First-principles data

When a 4H-SiC crystal grown in hydrogen (10^0 bar, 1800 °C, anion share 0.8) with Al incorporated at 10^20.2 cm⁻³ is calculated with VASP (PBEsol with hybrid band edges) (remark: hydrogen from H2 or its compound with the anion, whichever gives it the lower chemical potential), the base-10 logarithm of the hole concentration per cm³ is 17.50 and the thermodynamic supersaturation is 0.281 eV. We ran HSE (33% exact exchange) defect energies in mass action on sodium-doped SnS with a dopant concentration of 10^18.46 cm⁻³, grown at 340 °C and anion share 1 (remark: in holes, at the solubility limit) and found that its log10 of the maximum achievable doping in cm⁻³ is 19.20.